First-principles data

Crystal & Symmetry & Case & Method & Remark & Result \\
\hline
Au2Cu8Ge & C2/m & (110) surface, 9.6 Å film & PBEsol & - & work function Φ 4.7 eV \\
CaMgAuIn & Cmc2$_1$ & - & LDA & doubtful: it includes the strain energy of another functional's geometry & heat of formation -0.6 eV atom⁻¹ \\